{"formula": "Ta5Fe", "sg": "P4/mmm", "xc": "DFT (PBEsol)", "B_0 [GPa]": 217}